Relaxed structures from a DFT study of interstitial Si in GaAlAs2 (P-4m2)

They can include metastable forms and reference structures, such as a clean host or a free molecule. Learned potentials proposed many of the starting structures, and made any amorphous part.

A periodic cell (Al12As24Ga12Si, charge -2), relaxed in r2SCAN with forces of up to 0.27 eV/Å left:
49
Lattice="-4.0142 -8.0284 -5.6691 4.0142 -8.0284 5.6691 -8.0284 4.0142 5.6691" pbc="T T T"
Si -3.987 -8.754 -3.793
Al -2.07 -9.886 -2.862
Al -5.945 -6.053 -2.843
As -2.04 -4.043 -1.518
As -1.934 -11.9 -1.372
As -5.993 -4.002 -1.442
As -6.063 -8.002 -1.339
As -1.9 -7.985 -1.323
Ga -3.978 -11.992 0.002
Ga 0.023 -11.962 0.045
Ga -3.971 -7.962 -0.003
Ga -8.011 -3.986 -0.026
Ga -3.978 -3.993 -0.009
Ga -8.027 -7.95 0.095
As 0.021 -13.969 1.349
As -3.987 -9.965 1.422
As 0.003 -6.127 1.402
As -3.997 -5.969 1.442
As -8.003 -1.995 1.416
As -3.947 -1.986 1.393
As 0.039 -10.029 1.46
As -8.064 -5.93 1.463
As 0.041 -3.233 1.879
Al -1.987 -9.995 2.848
Al -5.997 -9.943 2.803
Al -6.014 -5.958 2.836
Al -1.968 -5.93 2.848
Al 1.947 -5.838 2.843
Al -10.058 -2.086 2.79
Al -5.955 -1.996 2.809
Al -1.916 -1.928 2.792
As -5.951 -11.978 4.128
As 1.971 -7.921 4.144
As -6.007 -7.963 4.25
As -5.954 0.019 4.196
As -1.986 -7.974 4.252
As -5.986 -3.979 4.271
As -2.037 -3.938 4.311
Ga -8.044 -0.217 5.449
Ga -3.996 -8.001 5.672
Ga 0.048 -7.994 5.666
Ga -7.97 -4.07 5.734
Ga -3.998 -3.976 5.747
As -4.005 -6.01 7.123
As 0.058 -5.99 7.079
As -4.048 -1.947 7.149
Al -6.004 -5.987 8.524
Al -1.953 -5.999 8.466
Ga -4.007 -3.93 11.096

A periodic cell (Al12As24Ga12Si, charge -1, atomic moments summing to 0.4 μB), relaxed in r2SCAN with forces of up to 0.26 eV/Å left:
49
Lattice="-4.0142 -8.0284 -5.6691 4.0142 -8.0284 5.6691 -8.0284 4.0142 5.6691" pbc="T T T"
Si -4.026 -8.761 -3.761
Al -2.01 -9.979 -2.811
Al -5.955 -6.027 -2.842
As -2.029 -4.02 -1.492
As -1.933 -11.972 -1.368
As -1.968 -7.985 -1.398
As -5.981 -3.994 -1.436
As -6.084 -7.979 -1.335
Ga -3.983 -12 0.002
Ga -4 -7.969 -0.009
Ga -7.997 -3.97 -0.025
Ga -3.976 -3.989 0
Ga -8.047 -7.964 0.095
As 0.024 -13.931 1.355
As -3.981 -9.97 1.408
As 0.036 -10.007 1.441
As 0.003 -6.115 1.383
As -3.996 -5.976 1.431
As -8.059 -5.934 1.448
As -7.998 -1.979 1.409
As -3.949 -1.983 1.408
As 0.019 -3.145 1.887
Al -1.982 -9.997 2.84
Al -5.988 -9.947 2.794
Al -6.011 -5.962 2.828
Al -1.973 -5.96 2.841
Al 1.967 -5.921 2.843
Al -10.042 -2.017 2.784
Al -5.964 -1.991 2.809
Al -1.988 -1.945 2.895
As -5.929 -11.974 4.132
As -5.993 -7.966 4.234
As -1.972 -7.984 4.248
As 2.002 -7.96 4.186
As -5.951 0.026 4.194
As -6.003 -3.978 4.255
As -2.046 -3.977 4.319
Ga -7.96 -11.903 5.455
Ga -8.013 -0.197 5.454
Ga -3.987 -7.994 5.661
Ga 0.051 -7.996 5.673
Ga -7.977 -7.929 5.698
Ga -8.005 -4.063 5.683
Ga -4.026 -3.987 5.735
As -4.003 -6.01 7.115
As 0.054 -5.991 7.082
As -4.039 -1.965 7.138
Al -6.001 -5.987 8.514
Al -1.96 -5.991 8.466

A periodic cell (Al12As24Ga12Si, charge +1, atomic moments summing to 0.4 μB), relaxed in r2SCAN with forces of up to 0.11 eV/Å left:
49
Lattice="-4.0142 -8.0284 -5.6691 4.0142 -8.0284 5.6691 -8.0284 4.0142 5.6691" pbc="T T T"
Al -2.092 -10.094 -2.81
Al -6.033 -6.088 -2.822
As -5.914 -4.03 -1.496
As -2.042 -12.08 -1.395
As -6.053 -8.064 -1.398
As -2.051 -8.04 -1.409
As -2.028 -3.989 -1.403
Ga -0.008 -8.059 -0.01
Ga -8.053 -8.013 0.025
Ga -4.059 -8.039 0.036
Ga -0.046 -4.109 0.017
Ga -3.999 -4.019 0.042
Ga -7.828 -3.916 -0.039
Ga -0.204 -0.142 -0.036
Si -10.083 -3.973 1.286
As -0.009 -14.089 1.405
As -4.034 -10.057 1.438
As -0.014 -10.066 1.391
As -0.04 -6.077 1.422
As -8.043 -5.977 1.435
As -4.04 -6.025 1.436
As -4.038 -2.012 1.434
As -7.957 -1.883 1.432
As -0.129 -2.156 1.451
Al 1.974 -10.055 2.816
Al -2.005 -10.027 2.81
Al -2.031 -6.028 2.845
Al 1.97 -6.015 2.825
Al -6.03 -9.976 2.861
Al -6.027 -5.972 2.868
Al -2.091 -2.07 2.895
Al -5.989 -1.951 2.88
Al -10.002 -1.939 2.867
As -2.016 -8.037 4.233
As 1.891 -8.039 4.195
As -5.999 -12.006 4.282
As -6.015 -7.984 4.265
As -2.042 -4.056 4.297
As -6.027 -3.973 4.263
As -6.051 0.02 4.309
Ga -8.029 -8.045 5.651
Ga -0.058 -8.036 5.701
Ga -3.986 -7.934 5.672
Ga -4.037 -3.984 5.713
Ga -0.033 -4.043 5.704
As -4.024 -5.974 7.132
As -0.023 -6.041 7.129
As -4.028 -1.978 7.129
Al -2.021 -6.032 8.554

A periodic cell (Al12As24Ga12Si, charge -1, atomic moments summing to 0.5 μB), relaxed in r2SCAN with forces of up to 0.19 eV/Å left:
49
Lattice="-4.0142 -8.0284 -5.6691 4.0142 -8.0284 5.6691 -8.0284 4.0142 5.6691" pbc="T T T"
Al -6.001 -6.011 -2.832
As -1.723 -11.884 -1.441
As -6.021 -7.97 -1.375
As -2.066 -7.945 -1.407
As -5.965 -4.002 -1.427
As -2.023 -3.988 -1.417
Si -3.968 -10.882 -0.857
Ga -8.044 -8.003 0.031
Ga -0.072 -7.971 -0.013
Ga -7.978 -3.981 -0.028
Ga -4.043 -7.907 0.079
Ga -3.987 -4.008 0.069
As 0.035 -14.03 1.418
As -4.008 -9.997 1.376
As 0.038 -9.971 1.435
As -8.003 -5.96 1.41
As -0.013 -5.958 1.378
As -7.985 -1.994 1.427
As 0.044 -1.982 1.371
As -3.955 -5.964 1.52
As -3.895 -2.083 1.548
Al -1.989 -10.058 2.809
Al -6.045 -10.047 2.782
Al -6.008 -6.005 2.844
Al -10.031 -5.913 2.826
Al -10.007 -1.963 2.839
Al -5.973 -2.017 2.848
Al 2.023 -10.011 2.874
Al -1.905 -6.012 2.944
Al 1.854 -5.954 2.972
Al -1.805 -2.007 2.997
As -5.985 -12.024 4.22
As -5.929 -8.041 4.216
As -6.011 0.004 4.235
As -1.947 -8.09 4.265
As 2.025 -8.027 4.286
As -6.122 -4.013 4.257
As -2.282 -4.012 4.338
Ga -0.043 -5.336 4.811
Ga -7.988 -12.018 5.642
Ga -8.02 0.029 5.62
Ga -7.851 -7.974 5.729
Ga -3.95 -8.03 5.658
Ga 0.041 -8.17 5.784
Ga -4.217 -3.979 5.779
As 0.01 -6.112 7.141
As -4.023 -6.027 7.111
As -4.127 -1.966 7.175
Al -1.994 -6.021 8.501

A periodic cell (Al24As48Ga24Si, charge -2), relaxed in r2SCAN with forces of up to 0.12 eV/Å left:
97
Lattice="8.0284 0 -11.3381 4.0142 12.0426 -5.6691 8.0284 4.0142 11.3381" pbc="T T T"
Si 12.048 11.233 -15.13
Al 10.1 10.089 -14.21
As 9.983 8.062 -12.741
As 9.957 12.025 -12.683
As 14.11 12.036 -12.672
Ga 12.034 8.031 -11.369
Ga 8.043 8.034 -11.296
Ga 12.027 12.044 -11.348
Ga 8.021 12.021 -11.242
As 8.043 2.163 -10.005
As 12.034 6.026 -9.924
As 8.024 6.065 -9.894
As 8.008 10.014 -9.875
As 12.038 10.032 -9.917
As 16.075 14.095 -9.865
Al 6.093 1.912 -8.544
Al 9.984 1.94 -8.52
Al 10.035 6.011 -8.499
Al 10.034 10.04 -8.508
Al 14.043 10.038 -8.512
As 6.036 7.987 -7.167
As 6.048 12.079 -7.18
As 6.026 3.941 -7.136
As 10.024 3.986 -7.108
As 10.013 8.034 -7.099
As 14.043 8.03 -7.095
As 10.028 12.049 -7.091
As 14.053 12.048 -7.093
Ga 8.011 4.004 -5.686
Ga 12.016 4.018 -5.674
Ga 7.995 8.026 -5.674
Ga 12.017 8.052 -5.69
Ga 8.002 12.042 -5.684
Ga 16.075 12.048 -5.678
Ga 12.034 12.05 -5.678
As 4.018 5.781 -4.34
As 7.993 6.018 -4.259
As 12.004 6.048 -4.277
As 7.994 10.036 -4.265
As 16.07 10.044 -4.255
As 16.093 14.054 -4.263
As 3.996 1.96 -4.2
As 8.019 2.009 -4.242
As 12.019 10.05 -4.245
As 12.048 14.047 -4.236
As 4.028 8.807 -3.801
Al 2.061 6.079 -2.875
Al 5.966 6.069 -2.859
Al 14.02 6.058 -2.891
Al 5.97 10.097 -2.865
Al 14.046 10.057 -2.852
Al 6.018 2.021 -2.823
Al 10.024 2.022 -2.83
Al 10.002 6.033 -2.844
Al 9.995 10.036 -2.831
Al 10.016 14.037 -2.838
Al 14.083 14.049 -2.838
As 14.026 4.069 -1.5
As 14.056 8.051 -1.453
As 6.011 4.04 -1.426
As 10.027 4.028 -1.419
As 1.995 4.075 -1.446
As 10.02 8.024 -1.406
As 6.066 8.054 -1.39
As 10.012 12.042 -1.401
As 14.07 12.047 -1.416
Ga 3.994 4.011 -0.008
Ga 8.011 4.012 0
Ga 12.06 4.013 -0.019
Ga 8.014 7.987 0.048
Ga 12.053 8.01 -0.02
Ga 16.063 8.157 -0.024
Ga 12.045 12.033 -0.026
Ga 8.03 12.08 0.09
As 3.988 1.999 1.417
As 12.073 6.005 1.416
As 8.036 10.015 1.439
As 12.047 10.021 1.402
As 12.044 14.043 1.401
As 8.05 5.986 1.463
Al 6.01 6.014 2.831
Al 10.066 5.979 2.84
Al 10.034 10.005 2.809
Al 14.055 9.978 2.815
Al 14.035 14.047 2.826
Al 10.058 14.078 2.829
As 6.006 4.009 4.249
As 10.046 7.996 4.224
As 10.009 12.026 4.172
As 10.062 3.995 4.276
Ga 12.039 11.749 5.479
Ga 12.065 7.843 5.619
Ga 8.03 4.012 5.65
Ga 8.038 8.039 5.65
As 8.022 6.031 7.068
Al 10.025 6.078 8.493
Ga 8.038 4.171 11.161

A periodic cell (Al24As48Ga24Si, charge -1, atomic moments summing to 0.4 μB), relaxed in r2SCAN:
97
Lattice="8.0284 0 -11.3381 4.0142 12.0426 -5.6691 8.0284 4.0142 11.3381" pbc="T T T"
Si 12.022 11.255 -15.116
Al 10.036 10.054 -14.122
As 9.974 8.02 -12.727
As 9.958 12.055 -12.706
As 14.076 12.054 -12.719
Ga 12.027 8.025 -11.357
Ga 12.018 12.043 -11.353
Ga 8.013 8.043 -11.3
Ga 8.004 12.029 -11.267
As 8.035 2.192 -10.01
As 12.033 6.02 -9.923
As 8.018 6.077 -9.896
As 8.006 10.027 -9.887
As 12.033 10.034 -9.924
As 16.06 14.081 -9.89
Al 6.072 1.962 -8.552
Al 9.99 1.991 -8.535
Al 10.03 6.016 -8.502
Al 10.028 10.04 -8.51
Al 14.041 10.038 -8.516
As 6.04 7.996 -7.163
As 6.041 12.076 -7.17
As 6.015 3.964 -7.127
As 10.019 3.999 -7.101
As 10.013 8.035 -7.101
As 14.04 8.032 -7.101
As 10.023 12.043 -7.089
As 14.05 12.045 -7.094
Ga 8.006 4.005 -5.685
Ga 12.02 4.02 -5.678
Ga 8.002 8.022 -5.678
Ga 12.019 8.046 -5.693
Ga 7.999 12.049 -5.681
Ga 12.033 12.047 -5.679
Ga 16.066 12.044 -5.675
As 4.015 5.814 -4.329
As 8.002 6.015 -4.259
As 12.006 6.044 -4.278
As 7.984 10.035 -4.262
As 12.015 10.044 -4.256
As 16.055 10.038 -4.259
As 16.088 14.056 -4.258
As 3.997 1.966 -4.215
As 8.018 2.005 -4.248
As 12.042 14.048 -4.247
As 4.022 8.915 -3.821
Al 2.037 6.047 -2.879
Al 5.983 6.024 -2.855
Al 14.018 6.06 -2.887
Al 14.034 10.056 -2.856
Al 6.014 2.008 -2.83
Al 10.024 2.015 -2.835
Al 10.01 6.027 -2.843
Al 6.017 10.028 -2.783
Al 9.998 10.037 -2.839
Al 10.021 14.043 -2.841
Al 14.068 14.051 -2.844
As 14.017 4.062 -1.503
As 14.049 8.055 -1.455
As 6.011 4.018 -1.423
As 10.03 4.02 -1.423
As 1.992 4.059 -1.449
As 6.064 8 -1.37
As 10.024 8.025 -1.418
As 10.017 12.042 -1.416
As 14.057 12.049 -1.426
Ga 16.056 4.211 -0.181
Ga 3.991 4.013 -0.014
Ga 8.017 4.011 -0.005
Ga 12.056 4.018 -0.018
Ga 8.035 7.981 0.042
Ga 12.048 8.016 -0.023
Ga 16.055 8.178 -0.036
Ga 12.039 12.035 -0.026
Ga 8.028 12.07 0.048
As 3.995 2.006 1.414
As 12.057 6.012 1.411
As 8.023 10.018 1.418
As 12.037 10.024 1.399
As 12.036 14.045 1.397
As 8.043 5.984 1.456
Al 6.009 6.015 2.832
Al 10.055 5.988 2.838
Al 10.023 10.009 2.802
Al 14.043 9.989 2.81
Al 10.046 14.069 2.819
Al 14.026 14.051 2.82
As 6.006 4.01 4.247
As 10.034 8.004 4.222
As 10.003 12.026 4.178
As 10.048 3.998 4.263
Ga 12.042 11.757 5.472
Ga 8.025 4.015 5.65
Ga 12.048 7.869 5.623
Ga 8.028 8.034 5.648
As 8.016 6.029 7.069
Al 10.023 6.067 8.484

A periodic cell (Al12As24Ga12Si, charge -2), relaxed in r2SCAN with forces of up to 0.26 eV/Å left:
49
Lattice="-4.0142 -8.0284 -5.6691 4.0142 -8.0284 5.6691 -8.0284 4.0142 5.6691" pbc="T T T"
Al -2.136 -9.941 -2.757
Al -5.911 -6.124 -2.8
Al -2.035 -6.111 -2.833
Si -4.75 -8.059 -1.904
As -2.084 -4.091 -1.48
As -1.973 -11.995 -1.43
As -6.024 -4.111 -1.417
As -1.808 -8.009 -1.287
Ga -3.953 -12.044 0.017
Ga -8.001 -4.066 0.039
Ga -4.034 -4.055 -0.034
Ga -0.119 -4.092 -0.05
Ga -3.838 -8.005 0.19
As 0.039 -14.017 1.312
As -0.033 -2.118 1.344
As 0.06 -10.078 1.428
As -3.956 -2.098 1.392
As -3.943 -10.078 1.5
As -3.955 -5.971 1.507
As 0.021 -6.032 1.472
As -7.986 -2.062 1.468
As -8.07 -5.995 1.565
Al -5.942 -10.069 2.901
Al -1.943 -10.104 2.886
Al -5.973 -5.999 2.869
Al -1.965 -6.013 2.916
Al 2.009 -6.024 2.909
Al -5.923 -2.024 2.862
Al -1.952 -1.976 2.89
As -3.187 -0.043 3.845
As -5.909 -8.013 4.228
As -5.986 -12.096 4.274
As -1.958 -8.065 4.276
As 2.007 -8.066 4.257
As -5.893 -4.017 4.299
As -1.936 -3.983 4.287
As -6.161 -0.077 4.312
Ga -7.934 -8.023 5.589
Ga -3.949 -8.076 5.723
Ga 0.036 -8.063 5.728
Ga -7.86 -4.023 5.743
Ga -3.909 -4.033 5.729
Ga -8.016 3.963 5.674
Ga -4.239 -0.025 5.929
As -3.932 -6.059 7.141
As 0.085 -6.007 7.085
As -3.988 -2.072 7.233
Al -5.979 -6.066 8.517
Al -1.896 -6.107 8.563

A periodic cell (Al12As24Ga12Si, charge -2), relaxed in r2SCAN with forces of up to 0.17 eV/Å left:
49
Lattice="-4.0142 -8.0284 -5.6691 4.0142 -8.0284 5.6691 -8.0284 4.0142 5.6691" pbc="T T T"
Al -6.076 -6.069 -2.93
Al -2.013 -10.063 -2.836
As -6.008 -8.029 -1.457
As -1.941 -8.031 -1.454
As -5.901 -4.062 -1.467
As -2.043 -12.051 -1.394
As -1.919 -4.094 -1.377
Ga -3.957 -7.994 -0.079
Ga -0.069 -11.954 0.033
Ga -8.002 -8.017 -0.004
Ga -3.934 -4.042 -0.013
Ga 0.009 -8.016 0.09
Ga -7.803 -3.935 0.067
Ga 0.046 -4.2 0.181
As -3.955 -9.974 1.328
As 0.034 -13.988 1.384
As -8.006 -5.994 1.418
As -3.972 -6.032 1.42
As -7.987 -1.927 1.447
As -0.002 -10.024 1.462
As -4.062 -2.057 1.468
As -0.034 -2.13 1.488
As 0.181 -6.146 1.622
Al -2.015 -10.039 2.84
Al -5.929 -9.881 2.752
Al -1.948 -6.068 2.842
Al -5.998 -5.967 2.84
Al -10.014 -2.023 2.822
Al 1.982 -10.078 2.923
Al -6.024 -1.978 2.911
Al -2.025 -2.048 2.855
As -5.58 -11.766 4.164
As -6.1 -7.944 4.24
As -2.034 -4.054 4.25
As 1.543 -8.197 4.339
As -2.176 -8.049 4.266
As -6.053 -3.991 4.267
As -6.024 -0.008 4.331
Si -7.727 -10.957 4.88
Ga -8.282 2.831 4.919
Ga -4.134 -7.946 5.666
Ga -0.042 -4.06 5.713
Ga -4.029 -3.999 5.652
Ga -0.301 -8.027 5.821
As -4.095 -5.962 7.093
As -3.954 -1.995 7.068
As -0.224 -6.01 7.242
Al -2.368 -5.884 8.857
Al -5.645 -2.175 8.877

A periodic cell (Al12As24Ga12Si, charge -2), relaxed in r2SCAN with forces of up to 0.13 eV/Å left:
49
Lattice="-4.0142 -8.0284 -5.6691 4.0142 -8.0284 5.6691 -8.0284 4.0142 5.6691" pbc="T T T"
Al -6.066 -5.972 -2.872
Al -2.069 -6.063 -2.834
As -1.881 -12.073 -1.512
As -6.1 -7.963 -1.478
As -2.094 -8.069 -1.436
As -2.121 -4.077 -1.385
As -6.101 -3.978 -1.449
Ga -3.794 -11.978 -0.051
Ga -4.099 -8.006 -0.04
Ga -8.101 -4.121 -0.004
Ga -0.032 -4.062 -0.024
Ga -4.114 -4.026 0.011
Ga -0.144 -7.977 0.089
As 0.009 -1.965 1.31
As -0.036 -14.055 1.386
As -0.123 -10.071 1.39
As -4.065 -9.99 1.387
As -8.058 -6.093 1.371
As -4.126 -6.017 1.397
As -4.043 -2.005 1.423
As -0.248 -5.995 1.532
As -8.054 -2.211 1.481
Al -6.167 -10.104 2.677
Al 1.9 -6.045 2.736
Al -1.959 -1.865 2.717
Al -2.096 -9.993 2.819
Al -10.056 -6.036 2.776
Al 1.807 -10.133 2.874
Al -6.07 -6.076 2.875
Al -6.029 -1.997 2.892
Al -2.449 -5.871 3.183
As -1.615 -3.753 4.086
As -6.144 0.155 4.053
As -6.057 -12.019 4.193
As -6.026 -8.159 4.175
As 1.973 -8.053 4.174
As -6.247 -4.061 4.243
As -2.055 -8.044 4.288
Si -4.337 -5.238 5.024
Ga -4.177 0.043 5.524
Ga -4.089 -8.372 5.644
Ga -7.967 -8.061 5.617
Ga -0.008 -8.03 5.65
Ga -2.883 -3.848 6.226
As -0.005 -5.988 7.006
As -4.165 -1.885 6.974
As -4.361 -6.458 7.066
Al -2.212 -5.669 8.091
Ga -4.015 -3.997 11.255

A periodic cell (Al12As24Ga12Si, charge -1, atomic moments summing to 0.4 μB), relaxed in r2SCAN with forces of up to 0.24 eV/Å left:
49
Lattice="-4.0142 -8.0284 -5.6691 4.0142 -8.0284 5.6691 -8.0284 4.0142 5.6691" pbc="T T T"
Al -6.011 -5.896 -2.764
As -1.887 -7.943 -1.457
As -1.97 -12.017 -1.394
As -5.96 -7.933 -1.423
As -1.874 -3.951 -1.395
As -5.809 -3.929 -1.32
Ga -3.894 -7.905 -0.082
Ga -3.983 -11.962 0.028
Ga -7.964 -7.969 -0.01
Ga -7.817 -3.993 0.149
Ga -3.836 -3.931 0.057
Ga -0.219 -0.012 0.253
As -3.934 -9.87 1.32
As 0.046 -10.023 1.447
As -3.942 -5.96 1.424
As 0.016 -13.982 1.504
As -7.963 -6.025 1.482
As 0.072 -6.001 1.463
As -7.959 -1.935 1.451
As -3.976 -1.933 1.474
As 0.028 -2.036 1.556
Al -5.934 -10.025 2.746
Al -1.993 -10.02 2.842
Al -9.957 -1.926 2.841
Al -9.959 -5.984 2.89
Al -5.952 -6.023 2.86
Al -1.957 -5.987 2.853
Al -5.98 -1.958 2.884
Al -1.993 -1.957 2.915
Si -4.818 -11.955 3.739
As -6.026 -8.07 4.206
As -2.05 -8.007 4.224
As 1.854 -7.993 4.347
As -5.981 -3.997 4.253
As -1.987 -3.984 4.276
As -5.961 0.069 4.274
Ga -4.046 -8.043 5.599
Ga -7.987 -8.011 5.682
Ga -0.117 -7.957 5.715
Ga -7.961 -3.996 5.709
Ga -3.989 -3.995 5.691
Ga -7.933 0.025 5.722
As -4.034 -6.068 7.01
As -3.972 -1.942 7.05
As -0.017 -5.938 7.149
Al -5.96 -5.951 8.544
Al -2.089 -6.003 8.508
Al -5.939 -2.005 8.558
As -3.174 -4.028 9.485

A periodic cell (Al12As24Ga12Si, charge -1, atomic moments summing to 0.4 μB), relaxed in r2SCAN with forces of up to 0.17 eV/Å left:
49
Lattice="-4.0142 -8.0284 -5.6691 4.0142 -8.0284 5.6691 -8.0284 4.0142 5.6691" pbc="T T T"
Al -2.061 -10.053 -2.886
Al -6.087 -5.968 -2.893
Al -2.088 -6.069 -2.843
As -1.912 -12.072 -1.491
As -6.097 -7.951 -1.483
As -6.097 -3.987 -1.461
As -2.095 -8.067 -1.442
As -2.122 -4.082 -1.396
Ga -8.109 -4.102 -0.051
Ga -3.846 -11.973 -0.034
Ga -4.092 -7.997 -0.043
Ga -0.078 -4.06 0.009
Ga -4.113 -4.029 0.001
Ga -0.139 -8 0.07
As 0.005 -1.94 1.283
As -0.051 -14.06 1.367
As -0.111 -10.07 1.395
As -4.063 -9.982 1.388
As -8.098 -6.061 1.36
As -4.136 -6.013 1.399
As -4.055 -2 1.402
As -0.245 -6.018 1.516
As -8.068 -2.222 1.479
Al -6.116 -10.011 2.742
Al -1.972 -1.824 2.678
Al -2.087 -10.001 2.82
Al -6.115 -6.066 2.828
Al 1.878 -6.043 2.752
Al 1.815 -10.124 2.881
Al -6.026 -2.064 2.872
Al -2.404 -5.896 3.132
As -1.562 -3.752 3.966
As -6.07 -12.025 4.12
As -6.138 0.027 4.146
As -6.004 -8.092 4.232
As 1.954 -8.046 4.176
As -2.066 -8.047 4.279
As -6.197 -4.095 4.274
Si -4.273 -5.296 5.038
Ga -7.987 -8.052 5.626
Ga -0.031 -8.024 5.636
Ga -4.132 0.053 5.558
Ga -4.058 -8.341 5.699
Ga -2.946 -3.669 6.008
As -0.067 -5.988 7.013
As -4.284 -6.413 7.135
As -4.12 -1.827 7.06
Al -2.162 -5.96 8.325
Ga -4.018 -3.984 11.216

A periodic cell (Al12As24Ga12Si, charge -1, net moment 1 μB), relaxed in HSE06:
49
Lattice="-4.0142 -8.0284 -5.6691 4.0142 -8.0284 5.6691 -8.0284 4.0142 5.6691" pbc="T T T"
Si -4.03 -8.769 -3.767
Al -2.01 -9.98 -2.799
Al -5.952 -6.037 -2.838
As -2.028 -4.036 -1.492
As -1.939 -11.973 -1.361
As -1.968 -7.985 -1.39
As -5.985 -4.003 -1.435
As -6.088 -7.984 -1.328
Ga -3.993 -11.996 0
Ga -4.002 -7.974 -0.009
Ga -7.999 -3.969 -0.018
Ga -3.977 -3.992 0.001
Ga -8.053 -7.958 0.099
As 0.016 -13.929 1.346
As -3.97 -9.972 1.411
As 0.001 -6.11 1.377
As -3.993 -5.981 1.43
As -8.001 -1.973 1.412
As -3.947 -1.983 1.405
As 0.036 -10.005 1.451
As -8.058 -5.931 1.456
As 0.02 -3.135 1.884
Al -5.986 -9.948 2.783
Al -6.007 -5.963 2.829
Al -1.971 -5.95 2.838
Al 1.964 -5.913 2.837
Al -10.05 -2.028 2.778
Al -5.962 -1.994 2.803
Al -1.981 -9.998 2.851
Al -1.989 -1.944 2.898
As -5.924 -11.97 4.129
As -5.99 -7.971 4.231
As -1.967 -7.974 4.243
As 1.998 -7.949 4.182
As -5.947 0.024 4.184
As -5.996 -3.978 4.256
As -2.05 -3.972 4.315
Ga -7.962 -11.894 5.448
Ga -8.006 -0.198 5.452
Ga -3.982 -7.995 5.656
Ga 0.05 -7.991 5.675
Ga -7.976 -7.923 5.694
Ga -8.001 -4.061 5.684
Ga -4.023 -3.996 5.739
As -4.008 -6.02 7.122
As 0.061 -5.983 7.083
As -4.042 -1.966 7.133
Al -6 -5.991 8.527
Al -1.958 -5.989 8.463

A periodic cell (Al12As24Ga12Si, charge -2), relaxed in HSE06 with forces of up to 0.11 eV/Å left:
49
Lattice="-4.0142 -8.0284 -5.6691 4.0142 -8.0284 5.6691 -8.0284 4.0142 5.6691" pbc="T T T"
Si -3.988 -8.766 -3.794
Al -2.068 -9.881 -2.861
Al -5.944 -6.066 -2.841
As -2.043 -4.06 -1.522
As -1.938 -11.893 -1.369
As -5.993 -4.017 -1.443
As -6.076 -8.01 -1.333
As -1.907 -7.987 -1.314
Ga -3.981 -11.989 -0.001
Ga 0.026 -11.956 0.041
Ga -3.982 -7.964 -0.007
Ga -8.007 -3.979 -0.017
Ga -3.978 -3.995 -0.009
Ga -8.038 -7.949 0.101
As 0.018 -13.965 1.344
As -3.973 -9.965 1.421
As 0.004 -6.127 1.392
As -3.99 -5.973 1.441
As -8.009 -1.985 1.42
As -3.95 -1.987 1.392
As 0.039 -10.031 1.475
As -8.06 -5.927 1.466
As 0.043 -3.225 1.882
Al -5.992 -9.947 2.789
Al -6.009 -5.961 2.836
Al -1.962 -5.915 2.846
Al 1.943 -5.831 2.842
Al -10.063 -2.095 2.789
Al -5.957 -1.996 2.805
Al -1.92 -1.925 2.789
Al -1.986 -9.997 2.864
Al 2.026 -10.004 2.871
As -5.943 -11.975 4.129
As 1.972 -7.91 4.142
As -6.003 -7.973 4.243
As -1.983 -7.96 4.243
As -5.956 0.019 4.191
As -5.981 -3.979 4.269
As -2.037 -3.926 4.31
Ga -8.044 -0.216 5.45
Ga -3.992 -8.001 5.668
Ga 0.046 -7.994 5.665
Ga -7.968 -4.077 5.732
Ga -3.997 -3.984 5.747
As -4.01 -6.017 7.128
As 0.064 -5.987 7.079
As -4.054 -1.953 7.146
Al -1.953 -5.997 8.463
Ga -4.003 -3.919 11.096

A periodic cell (Al12As24Ga12Si, charge -1, net moment 1 μB), relaxed in DD-RSH-CAM:
49
Lattice="-4.0142 -8.0284 -5.6691 4.0142 -8.0284 5.6691 -8.0284 4.0142 5.6691" pbc="T T T"
Si -4.03 -8.766 -3.756
Al -2.008 -9.98 -2.799
Al -5.955 -6.039 -2.837
As -2.03 -4.035 -1.497
As -1.939 -11.973 -1.366
As -1.972 -7.982 -1.397
As -5.986 -4.004 -1.441
As -6.086 -7.985 -1.331
Ga -3.994 -11.993 -0.002
Ga -4.003 -7.976 -0.007
Ga -7.998 -3.97 -0.017
Ga -3.978 -3.991 0
Ga -8.054 -7.956 0.1
As 0.014 -13.938 1.352
As -3.969 -9.974 1.418
As -0.002 -6.106 1.383
As -3.993 -5.98 1.434
As -8.001 -1.971 1.413
As -3.948 -1.985 1.413
As 0.035 -10.005 1.454
As -8.055 -5.931 1.463
As 0.02 -3.136 1.894
Al -5.987 -9.948 2.78
Al -6.005 -5.963 2.83
Al -1.974 -5.95 2.839
Al 1.963 -5.912 2.837
Al -10.048 -2.027 2.775
Al -5.964 -1.993 2.802
Al -1.979 -9.997 2.853
Al -1.991 -1.944 2.9
As -5.918 -11.971 4.12
As -5.991 -7.972 4.224
As -1.964 -7.974 4.238
As 1.996 -7.949 4.178
As -5.944 0.027 4.176
As -5.994 -3.976 4.251
As -2.054 -3.973 4.31
Ga -7.958 -11.899 5.444
Ga -8.004 -0.194 5.448
Ga -3.981 -7.994 5.653
Ga 0.05 -7.993 5.677
Ga -7.974 -7.928 5.694
Ga -8.002 -4.059 5.682
Ga -4.025 -3.999 5.743
As -4.008 -6.024 7.13
As 0.063 -5.98 7.084
As -4.044 -1.966 7.136
Al -6.003 -5.991 8.527
Al -1.955 -5.988 8.459
